Calculated properties

Calculations on the Cs7Li2Si2O8(100) surface (P-1) with PBE yield an E_vac − E_F of 1.8 eV.
With r2SCAN, we obtain for Ba2Pd3Ge (R-3m) a total magnetic moment per atom of 0.0 μB/atom.
With LDA, we obtain for In4PAs3 on AlGa3As4 at +0.5% strain, cation first (remark: positive if it keeps its carrier in the second material) a valence band offset (VBO) of -0.351 eV and a conduction band offset (CBO) of -0.532 eV.
Calculations on NaAlF4 (Cmcm) with r2SCAN+rVV10 yield a total magnetic moment per atom of 0.0 μB/atom.